When orthorhombic Pb₂ZrTiO₆ (Pmm2, orthorhombic) (+1% biaxial strain in the (001) plane, other dimensions held) is calculated with SCAN (remark: doubtful), the hole mass (harmonic mean over directions) is 0.572 m_e. When a sheet of MoS₂ is calculated with r2SCAN meta-GGA, the hole mass (harmonic mean over directions) is 2.621 m_e. We ran DFT-LDA on orthorhombic YScGaN₃ (Imm2, orthorhombic) and found that its hole mass (harmonic mean over directions) is 0.508 m_e. When orthorhombic Sc₂ZrHfO₇ (Cmc2₁, orthorhombic) is calculated with DFT (PBE), the hole mass (harmonic mean over directions) is 1.536 m_e. We ran PBE+D3(BJ) on monoclinic Sb₂S₃ (C2/m, monoclinic) and found that its hole mass (harmonic mean over directions) is 0.473 m_e. We ran DFT (PBE) on orthorhombic Na₄SbTaAs₄ (I222, orthorhombic) (remark: doubtful) and found that its hole mass (harmonic mean over directions) is 0.837 m_e. We ran DFT-LDA on orthorhombic Ba₃HfZr₂O₉ (Amm2, orthorhombic) (on the lattice of Ba3HfTi2O9) (remark: doubtful) and found that its hole mass (harmonic mean over directions) is 1.136 m_e. We ran revPBE on monoclinic Al₂TaNbS₈ (C2, monoclinic) (+3% biaxial strain in the (001) plane) (remark: doubtful) and found that its hole mass (harmonic mean over directions) is 1.224 m_e. When hexagonal ordered W₀.₅Mo₀.₅O₂ (P6̄m2, hexagonal) is calculated with DFT (PBE), the hole mass (harmonic mean over directions) is 0.505 m_e. When trigonal Al₂GaP₂As (P3m1, trigonal) (-1.5% biaxial strain in the (10-10) plane) is calculated with DFT (PBE), the hole mass (harmonic mean over directions) is 0.214 m_e, the energy relative to the unstrained cell is 5.002 meV/atom and the mean in-plane stress, positive in tension is -2.440 GPa. We ran PBEsol+D3 on rhombohedral MgCdSn₂O₆ (R3, rhombohedral) and found that its hole mass (harmonic mean over directions) is 2.172 m_e. When tetragonal HfSn₃O₈ (P4̄2m, tetragonal) is calculated with SCAN, the hole mass (harmonic mean over directions) is 1.306 m_e.